compound  case  functional  remark  maximum displacement d_max of O from its ideal site [Å]
anatase TiO2 supercell of 16 formula units with 1 In and 1 V substituting for Ti  most stable arrangement identified, P1 cell fully relaxed at 0 GPa  r2SCAN+rVV10  not checked against measurements  0.38